Calculated properties

DyCr4Al8 in I4/mmm | r2SCAN (remark: without LO-TO splitting) | highest phonon wavenumber at q = 0 (without LO–TO splitting): 394 cm-1
B2 RuV, 3d core orbital of ruthenium, reference: ruthenium, in space group 194 | r2SCAN | XPS binding energy referenced to EF: 280.09 eV | XPS binding energy shift: 0.09 eV | initial-state BE shift: 0.18 eV | screening contribution to the core-level shift: -0.09 eV